| crystal | theory | remark | result |
|---|---|---|---|
| isolated Cu atom on a single MoSe2 layer | r2SCAN+rVV10 | - | nearest-neighbour distance to Se at the preferred adsorption site 2.33 Å; height h at the preferred adsorption site, above the top atom of the clean surface 1.27 Å; Bader charge in the most favourable adsorption site 0.30 e; absolute Hirshfeld spin moment of the adatom at its most stable site 0.29 μB |
| isolated F atom on a single WSe2 layer | r2SCAN+rVV10 | may depend on the cell and k-mesh | closest Se separation at the diffusion saddle point (lowest-barrier hop) 2.49 Å; transition-state height above the clean surface's topmost atom, for the lowest-barrier hop 1.66 Å; Bader charge at the transition state of the lowest-barrier hop -0.70 e; absolute Hirshfeld spin moment of the adatom at the saddle point of the easiest hop 0.06 μB |